DFT results

tetragonal Cu3 Pt1 (P4/mmm, #123) (on the lattice of CoCu3) was studied in r2SCAN meta-GGA, where its density of electronic states g(E) within roughly 0.2 eV on either side of the Fermi level equals 0.394 states/eV per atom and its mean Fermi velocity ⟨vF⟩ equals 7.554 10⁵ m/s. fluorite-type LuH2 (Fm-3m) (-2% biaxial strain in the (001) plane) was studied in PBEsol+D3(BJ), where its density of electronic states g(E) within roughly 0.2 eV on either side of the Fermi level equals 0.185 states/eV per atom, its mean Fermi velocity ⟨vF⟩ equals 7.345 10⁵ m/s, its ΔE vs. the undeformed cell equals 4.310 meV per atom and its mean in-plane stress (negative in compression) equals -3.304 GPa. rhombohedral Bi1 Fe2 O6 Ti1 (R3, #146) (+3% biaxial strain in the (0001) plane) was studied in GGA-PBE, where its density of electronic states g(E) within roughly 0.2 eV on either side of the Fermi level equals 0.704 states/eV per atom and its max. atomic spin moment ms equals 3.422 μ_B. Within PBE+D3, orthorhombic Bi1 Cu6 In1 (Pmm2, #25) is found to have a density of electronic states g(E) within roughly 0.2 eV on either side of the Fermi level of 0.275 states/eV per atom. Within revTPSS, rhombohedral Ta3 Zr2 (R3̄m, #166) is found to have a density of electronic states g(E) within roughly 0.2 eV on either side of the Fermi level of 1.616 states/eV per atom. trigonal Li1 Na1 Nb1 O2 (P3m1, #156) (at 5 GPa) was studied in GGA-PBE, where its density of electronic states g(E) within roughly 0.2 eV on either side of the Fermi level equals 0.338 states/eV per atom. Within r2SCAN meta-GGA, KCu4S3 (P4/mmm) is found to have a density of electronic states g(E) within roughly 0.2 eV on either side of the Fermi level of 0.450 states/eV per atom. Within GGA-PBE, trigonal Bi1 C2 Ta1 (P3m1, #156) is found to have a density of electronic states g(E) within roughly 0.2 eV on either side of the Fermi level of 0.348 states/eV per atom.